## intermediate in the gas-phase ligand-exchange reaction ZrF₄ + AlI₃ → ZrF₃I + AlFI₂, singlet, both breaking and forming bonds present, off the reaction path
r²SCAN-D4//ωB97X-D3(BJ) results
remark: not checked against measurements
enthalpy at 298 K relative to the separated reactants: -107.7 kJ/mol

## intermediate in the gas-phase ligand-exchange reaction HfF₄ + AlI₃ → HfF₃I + AlFI₂, singlet, both breaking and forming bonds present, off the reaction path
ωB97M-V//ωB97X-D3(BJ) results
remark: not checked against measurements
enthalpy at 298 K relative to the separated reactants: -118.1 kJ/mol

## the reactant complex of the gas-phase oxidative addition Rh(MeCp) + NH3 → RhH(MeCp)(NH2), triplet
PW6B95-D3(BJ)//ωB97X-D3(BJ) results
remark: not checked against measurements
enthalpy at 298 K relative to the separated reactants: -97.3 kJ/mol

## product complex for the gas-phase silylation reaction Al(CH₃)₂Cl + SiHCl₃ → Al(SiCl₃)(CH₃)₂ + HCl, 2S+1 = 1
PW6B95-D3(BJ)//ωB97X-D3(BJ) results
remark: not checked against measurements
enthalpy at 298 K relative to the separated reactants: 108.7 kJ/mol

## the reactant complex of the gas-phase oxidative addition Rh(CH2CHCH2)(CO) + CH3CH2I → Rh(CH2CHCH2)(C2H5)I(CO), singlet
PW6B95-D3(BJ)//ωB97X-D3(BJ) results
remark: not checked against measurements
enthalpy at 298 K relative to the separated reactants: -98.8 kJ/mol

## the product complex of the gas-phase silylation HfF4 + SiH4 → Hf(SiH3)F3 + HF, singlet
r²SCAN-D4//ωB97X-D3(BJ) results
remark: not checked against measurements
enthalpy at 298 K relative to the separated reactants: 179.3 kJ/mol

## pre-abstraction complex for MoOF₄ + H → MoOF₃ + HF (gas phase), calculated as a doublet
r²SCAN-D4//ωB97X-D3(BJ) results
remark: not checked against measurements
enthalpy at 298 K relative to the separated reactants: 0.6 kJ/mol

## intermediate in the gas-phase ligand-exchange reaction NbCl₅ + BH₃ → NbHCl₄ + BH₂Cl, 2S+1 = 1, both reactant-side and product-side bonds present
r²SCAN-D4//ωB97X-D3(BJ) results
remark: not checked against measurements
enthalpy at 298 K relative to the separated reactants: -78.4 kJ/mol

## reactant complex of the gas-phase reaction Mo(cyclo[CH2CHCHCHCHCHCH])(CO)2 + HOSiH2OSiH2OH → MoH(cyclo[CH2CHCHCHCHCHCH])(OSiH2OSiH2OH)(CO)2, singlet; second reactant: a molecular model of a pair of neighbouring silanols; surface modeled: silica
ωB97M-V//ωB97X-D3(BJ) results
remark: not checked against measurements
enthalpy at 298 K relative to the separated reactants: -115.7 kJ/mol

## HfHF₃···AlH₂F product complex formed by gas-phase ligand exchange between HfF₄ and AlH₃, 2S+1 = 1
PBE0-D3(BJ)//ωB97X-D3(BJ) results
remark: not checked against measurements
enthalpy at 298 K relative to the separated reactants: -109.0 kJ/mol

## BBr₂CH₂CH₃···Zn(C₂H₅)Br product complex formed by gas-phase ligand exchange between BBr₃ and Zn(C₂H₅)₂, 2S+1 = 1
r²SCAN-D4//ωB97X-D3(BJ) results
remark: not checked against measurements
enthalpy at 298 K relative to the separated reactants: -165.3 kJ/mol

## reactant complex of the gas-phase reaction Al(CH3CH(CH3)O)(CH3)2 + Si(OCH3)(OSiH3)3 → Al(CH3O)(CH3)2 + Si(OSiH3)3(OCH(CH3)2), singlet; second reactant: a molecular model of a methoxy group; surface modeled: silica
ωB97M-V//ωB97X-D3(BJ) results
remark: not checked against measurements
enthalpy at 298 K relative to the separated reactants: -104.1 kJ/mol